Calculated properties

Task: estimate the r²SCAN result for a complex of an O vacancy and 2 substitutional Al (replacing 2 neighboring Hf) close to the amorphous HfO2/amorphous In2O3 interface (1.0 Å into the amorphous HfO2 from interface 1) (remark: one site in one model; a lower structure may be missing; not checked against measurements).
Answer: passivation reaction energy (negative if exothermic) exchanging atoms with fcc Al and hcp Hf (Fermi level at mid-gap of amorphous In2O3) 6.67 eV

Q: What does r²SCAN give for a complex of an O vacancy and 2 substitutional Al (replacing 2 neighboring Hf) close to the amorphous HfO2/amorphous InGa3Zn2O8 interface (0.2 Å into the amorphous HfO2 from interface 1) (remark: one site in one model; includes a wider rearrangement of the stack; a lower structure may be missing; a nearby site is lower; a lower state of another sort isn't counted; not checked against measurements)?
A: The passivation reaction energy (negative if exothermic) exchanging atoms with fcc Al and hcp Hf (Fermi level at mid-gap of amorphous InGa3Zn2O8) is 6.78 eV.